[PBEsol] Ga2SbBi in P-4m2, neutral Ga on the Sb site, 32 atoms/cell: calculated energy of the lowest unoccupied state relative to the highest occupied state = 0.000 eV
[PBEsol] Y2PTe (11-20) surface in R-3m, d_slab = 8.1 Å: density of states within about 0.2 eV of the Fermi energy = 0.479 states/eV per atom
[PBEsol] Sn3Ge2 in C2, neutral Ge vacancy (site 2 of 4), 30-atom cell: density of states within about 0.4 eV of the Fermi energy = 0.288 states/eV per atom
[MS-PBEl] Sc2InAlN4 in P4mm (remark: doubtful: it includes the strain energy of another functional's geometry): formation energy = -1.02 eV atom⁻¹
[HSE06] NaAg2TlSe2 (11-20) surface in P-3m1, d_slab = 6.7 Å: calculated band gap = 1.54 eV
[HSE12s] AgSn (101) surface in I4/m, d_slab = 8.9 Å (remark: doubtful: it includes the strain energy of another functional's geometry): surface energy σ = 0.46 J/m2
[LDA] In5Ge, (010) film, about 8 Å thick, with Sn for the outermost In (remark: doubtful): work function = 3.98 eV
[MS-PBEl] LaSnO (100) surface in P4/nmm, d_slab = 10.1 Å (remark: doubtful: it includes the strain energy of another functional's geometry): surface energy σ = 0.64 J/m2